Calculated properties

With r2SCAN, we obtain for Ru2InSn [P4/mmm] an unscreened Drude ħω_p of 5.75 eV, a lowest bare plasma energy over all polarisations of 5.68 eV, a lowest volume plasmon energy E_p of 16.53 eV, a solar-weighted absorptance of an optically thick sample of 48 %, a visible transmittance T_vis at a film thickness of 10 nm of 26 % and an energy width ΔE of the hyperbolic window of 0.00 eV.